Computed values

Calculations on monoclinic (P21/c) ZrO2 with Ho on 18.8% of the cation sites and compensating vacancies on 4.69% of the O sites (stress-free, one quasi-random Zr26Ho6O61 cell) with r²SCAN+rVV10 (remark: not checked against measurements) yield a direction-averaged optical permittivity of 4.65.

With GGA-PBEsol, we obtain for P21/c-phase Hf₀.₅Zr₀.₅O₂ with 6.25% of the cation sites taken by Al and 3.12% of the anion sites taken by F (stress-free, one quasi-random Hf15Zr15Al2O62F2 cell) (remark: not checked against measurements) a direction-averaged optical permittivity of 4.96.